DFT results

| formula | space group | system | functional | specific surface energy [J m-2] |
|---|---|---|---|---|
| ScAuSi | P$\bar{6}$m2 | (11$\bar{2}$0)-oriented surface, 4.2 Å thick | DFT (PBEsol) | 1.63 |